Computed values

Formula & Space group & Case & Theory & Remark & Result \\
\hline
Fe7Pt3Ni2 & P2/m & neutral Ni vacancy, 24-atom cell & HSE06 hybrid DFT & doubtful: the cells may be in different spin or electronic states, so their differences needn't come from the stated change & D(E) averaged from about 0.4 eV below to about 0.4 eV above E_F 0.278 states/eV per atom; spin polarisation in the vicinity of the Fermi level -41.93 %; total spin moment per cell 49.11 Bohr magnetons; max. atomic spin moment m_s 3.408 Bohr magnetons \\
YRh2GaSi & P4/nmm & neutral Y vacancy, 30-atom cell & r²SCAN+SOC & - & D(E) averaged from about 0.4 eV below to about 0.4 eV above E_F 0.471 states/eV per atom \\
ScZr3Sb2P2 & Cm & - & HSE06 hybrid DFT & - & D(E) averaged from about 0.4 eV below to about 0.4 eV above E_F 0.379 states/eV per atom \\
Cu2Au & I4/mmm, #139 & - & MVS & - & D(E) averaged from about 0.4 eV below to about 0.4 eV above E_F 0.290 states/eV per atom \\